PBEsol, with independent particles predicts that LaRhGa2 (Cmmm, #65) (gap: HSE06) has a film thickness required to reach an optical density of 3 at 193 nm of 52 nm, an optical constant n of the film at a wavelength of 193 nm of 1.49 and an optical constant k of the film at 193 nm of 2.08.
r2SCAN with the gap of HSE06, with independent particles gives ZnRuO4 (P2/c) (gap: HSE06) a film thickness required to reach an optical density of 3 at 193 nm of 88 nm, an optical constant n of the film at a wavelength of 193 nm of 2.18 and an optical constant k of the film at 193 nm of 1.19.